DFT results

compound & case & theory & remark & result \\
\hline
an O vacancy with added S near the interface of amorphous Al2O3 on amorphous In3GaZn2O8 & 0.4 Å into the amorphous In3GaZn2O8 from interface 1 & TASK & one site in one model; shallow levels aren't counted; the passivant doesn't stay bonded at the defect; includes a wider rearrangement of the stack; a more oxidized form may be more stable; its depth differs with its charge & stable charge with the Fermi level at the VBM of amorphous In3GaZn2O8 6 e \\
near-interface V_O–H complex for SiO$_{2}$ on strain-relaxed Si$_{0.25}$Ge$_{0.75}$(001) & depth in a-SiO$_{2}$ = 0.0 Å, relative to interface 1 & HSE06 & one site in one model; this method missed its lab check & isotropic Ge-73 hyperfine coupling of the atom with the most spin (charge state 0) -131.0 MHz \\